Within transition-state theory on rev-vdW-DF2 with r2SCAN+rVV10's prefactor, a Si adatom on bare GaN(10-10) (remark: the same calculation in r2SCAN+rVV10 missed its lab check on barriers; the adatom is metastable, as it's lower once it enters or rearranges the surface) is found to have a single-path hopping rate in the second most favorable direction at 25 °C of 2.3e-23 s⁻¹, a single-path hopping rate in the second most favorable direction at 100 °C of 2.6e-16 s⁻¹, a single-path hopping rate in the second most favorable direction at 250 °C of 3e-08 s⁻¹ and a single-path hopping rate in the second most favorable direction at 400 °C of 0.00087 s⁻¹.
Within transition-state theory on RPBE with rev-vdW-DF2's prefactor, an isolated Cl adatom on clean β-Mo2N(001) (remark: the same calculation in r2SCAN+rVV10 missed its lab check on barriers) is found to have a single-path hopping rate in the second most favorable direction at 25 °C of 7.8e+09 s⁻¹, a single-path hopping rate in the second most favorable direction at 100 °C of 2.3e+10 s⁻¹ and a single-path hopping rate in the second most favorable direction at 250 °C of 8e+10 s⁻¹.
Within transition-state theory on r2SCAN+rVV10 with RPBE's prefactor, Cu/Co(10-10) (single adatom) (remark: this method missed its lab check on barriers) is found to have a single-path hopping rate in the second most favorable direction at 25 °C of 0.077 s⁻¹, a single-path hopping rate in the second most favorable direction at 100 °C of 37 s⁻¹, a single-path hopping rate in the second most favorable direction at 250 °C of 43000 s⁻¹ and a single-path hopping rate in the second most favorable direction at 400 °C of 2.2e+06 s⁻¹.
a Cl adatom on bare AlN(10-10) was studied in transition-state theory on HSE06//r2SCAN+rVV10 with r2SCAN+rVV10's prefactor (remark: the same calculation in r2SCAN+rVV10 missed its lab check on barriers), where its single-path hopping rate in the second most favorable direction at 25 °C equals 1.2e-17 s⁻¹, its single-path hopping rate in the second most favorable direction at 100 °C equals 1.1e-11 s⁻¹, its single-path hopping rate in the second most favorable direction at 250 °C equals 6.7e-05 s⁻¹ and its single-path hopping rate in the second most favorable direction at 400 °C equals 0.39 s⁻¹.
Within transition-state theory on PBEsol, a single Ti adatom on two layers of pseudomorphic Ti on Ta(110) (remark: not checked against measurements; the added element's arrangement is assumed) is found to have a single-path hopping rate in the second most favorable direction at 25 °C of 2.3e+09 s⁻¹, a single-path hopping rate in the second most favorable direction at 100 °C of 7.9e+09 s⁻¹ and a single-path hopping rate in the second most favorable direction at 250 °C of 3.2e+10 s⁻¹.
Within transition-state theory on r2SCAN+rVV10, an individual molybdenum atom on otherwise adsorbate-free NiSi(010) (Pnma indexing, smallest lattice constant b) (remark: this method missed its lab check on barriers; probably depends on the cell's size; the thin slab distorts; the surface is metastable, as it has a lower form) is found to have a single-path hopping rate in the second most favorable direction at 25 °C of 2.2e-33 s⁻¹, a single-path hopping rate in the second most favorable direction at 100 °C of 3.6e-24 s⁻¹, a single-path hopping rate in the second most favorable direction at 250 °C of 1.2e-13 s⁻¹ and a single-path hopping rate in the second most favorable direction at 400 °C of 7.8e-08 s⁻¹.
Within transition-state theory on RPBE with r2SCAN+rVV10's prefactor, a single C adatom on W(100) (remark: the same calculation in r2SCAN+rVV10 missed its lab check on barriers) is found to have a single-path hopping rate in the second most favorable direction at 25 °C of 1.4e-16 s⁻¹, a single-path hopping rate in the second most favorable direction at 100 °C of 8.5e-11 s⁻¹, a single-path hopping rate in the second most favorable direction at 250 °C of 0.00034 s⁻¹ and a single-path hopping rate in the second most favorable direction at 400 °C of 1.5 s⁻¹.